Formula, Symmetry, Method, Result, experimental value
AlSiCN, No. 156, r2SCAN+rVV10, density 3.25 g/cm³; energy relative to competing phases 39 meV/atom; cohesive energy (E_coh) 6.23 eV per atom, -
Ho4PbC3, No. 194, DFT-r2SCAN, density 9.68 g/cm³; energy relative to competing phases 179 meV/atom; electronic DOS g(EF) 0.69 per eV per atom, -
Ca4Au5Ge3, No. 187, DFT-r2SCAN, density 8.68 g/cm³; energy relative to competing phases 32 meV/atom; cohesive energy (E_coh) 3.84 eV per atom; electronic DOS g(EF) 0.28 per eV per atom, -
Nb5Ga3, No. 140, revTPSS, density 8.45 g/cm³; electronic DOS g(EF) 0.58 per eV per atom, -
SrPd4As2, No. 136, DFT-r2SCAN, density 8.77 g/cm³; energy relative to competing phases -5 meV/atom; cohesive energy (E_coh) 4.12 eV per atom; electronic DOS g(EF) 0.42 per eV per atom, -
LaCu2In2, No. 12, DFT-PBEsol, density 7.85 g/cm³; energy relative to competing phases 38 meV/atom; electronic DOS g(EF) 0.54 per eV per atom, -
Ni3Pt4Ga, No. 139, DFT-r2SCAN, density 15.85 g/cm³; energy relative to competing phases 5 meV/atom; cohesive energy (E_coh) 5.23 eV per atom; electronic DOS g(EF) 0.73 per eV per atom, -
AgAlO2, No. 33, DFT-r2SCAN, density 5.44 g/cm³; energy relative to competing phases 83 meV/atom; cohesive energy (E_coh) 5.13 eV per atom, -
Cu2In2SeS3, No. 5, DFT-r2SCAN, density 5.02 g/cm³; energy relative to competing phases 3 meV/atom; cohesive energy (E_coh) 3.61 eV per atom, -
AgInTeS, No. 24, DFT-r2SCAN, density 5.48 g/cm³; energy relative to competing phases 31 meV/atom; cohesive energy (E_coh) 3.07 eV per atom, -
Cu3PSe4, No. 31, DFT-r2SCAN, density 5.47 g/cm³; energy relative to competing phases -18 meV/atom; cohesive energy (E_coh) 3.35 eV per atom, -
Ta3SBr7, Cm, r2SCAN+rVV10, density 6.85 g/cm³; energy relative to competing phases -26 meV/atom; cohesive energy (E_coh) 4.59 eV per atom, -
Nb3P2, No. 83, r2SCAN+rVV10, density 7.16 g/cm³; energy relative to competing phases 48 meV/atom; cohesive energy (E_coh) 6.46 eV per atom; electronic DOS g(EF) 0.49 per eV per atom, -
LaIrO4, No. 14, DFT-r2SCAN, density 8.22 g/cm³; energy relative to competing phases 60 meV/atom; cohesive energy (E_coh) 5.77 eV per atom, -
WZ GaAs, -, r2SCAN+rVV10, density 5.34 g/cm³; energy relative to competing phases 12 meV/atom; cohesive energy (E_coh) 3.48 eV per atom, "GaAs (F-43m): cohesive energy 3.26 eV per atom (bulk 3D crystal); GaAs (zincblende, F-43m): density 5.317 g/cm³ (300 K)"
Cs4Ti3S14, No. 15, r2SCAN+rVV10, density 3.32 g/cm³; energy relative to competing phases -20 meV/atom; cohesive energy (E_coh) 4.12 eV per atom, -
Sr4BiNTe, No. 107, r2SCAN+rVV10, density 5.30 g/cm³; energy relative to competing phases 31 meV/atom; cohesive energy (E_coh) 3.86 eV per atom, -
FeCo5, No. 164, DFT-r2SCAN, density 8.73 g/cm³; energy relative to competing phases 9 meV/atom; cohesive energy (E_coh) 4.78 eV per atom; electronic DOS g(EF) 0.77 per eV per atom, -
Sn4SbTe5, No. 139, r2SCAN+rVV10, density 6.51 g/cm³; energy relative to competing phases 43 meV/atom; cohesive energy (E_coh) 3.12 eV per atom; electronic DOS g(EF) 0.23 per eV per atom, -
YHf2Ga9, P4/mmm, DFT-r2SCAN, density 8.48 g/cm³; energy relative to competing phases 43 meV/atom; cohesive energy (E_coh) 3.96 eV per atom; electronic DOS g(EF) 0.30 per eV per atom, -
Nb2Pd3Se8, No. 55, r2SCAN+rVV10, density 6.50 g/cm³; energy relative to competing phases -37 meV/atom; cohesive energy (E_coh) 4.45 eV per atom, -
In2Ge2O7, Fd-3m, DFT-r2SCAN, density 6.98 g/cm³; energy relative to competing phases -8 meV/atom; cohesive energy (E_coh) 4.76 eV per atom, -
CaGa2, P63/mmc, r2SCAN+rVV10, density 4.81 g/cm³; energy relative to competing phases -38 meV/atom; cohesive energy (E_coh) 3.38 eV per atom; electronic DOS g(EF) 0.09 per eV per atom, -
AuBi3, No. 166, r2SCAN+rVV10, density 11.80 g/cm³; energy relative to competing phases 41 meV/atom; cohesive energy (E_coh) 2.82 eV per atom; electronic DOS g(EF) 0.47 per eV per atom, -